Simulation summary

| formula | system | functional | remark | zinc-67 quadrupolar coupling C_Q [MHz] |
|---|---|---|---|---|
| amorphous-phase InGaZnO4 | Zn atom (bonded to 4 O at 1.87 to 2.07 Å), quenched structure 7, no defects | r2SCAN with semicore states | such values missed their lab check; a learned potential made the glass; the sign means little, as η is near 1 | 23.5 |